DFT results

We ran r2SCAN+rVV10 on As₅Ge₂InZn₂ (C222₁) and found that its formation energy is -0.23 eV/atom.